[r²SCAN] Ba3Ga2Al3 in P63/mmc, (10-11) surface, ending in Al over Ba: work function = 2.06 eV
[HSE06] huntite-type TbFe3(BO3)4 (11-23) surface, outermost layer half a plane of O, subsurface half a plane of Fe, B, 2 O, 2 O (out of 3 O), half a plane of B, Fe, 2 O, 2 O, B (out of BO) and 2 Fe, from the bulk band edges (remark: 4f levels left out): ionization potential = 8.00 eV